Cu (Fm-3m, cubic), Al-F pair (Al on Cu's site and F on Cu's site), 108-site supercell, 1.80 Å apart, on lattice sites 2.53 Å apart, sharing 4 host neighbours by DFT-r2SCAN → minimum F-Cu distance 2.37 Å, F off-site displacement 0.76 Å